Simulation summary

According to rev-vdW-DF2//r2SCAN+rVV10, the reaction Hf* + F* + CH3OH(g) → Hf(OCH3)* + HF(g) at a top Hf atom (originally bonded to 5 F and 1 O) on amorphous HfO2 with 6.7 F per nm² (1.19 nm² cell) (remark: not checked against measurements; one patch of a glass that a learned potential made; the surface is metastable, as it has a lower form) has a reaction energy of ligand uptake of 0.01 eV.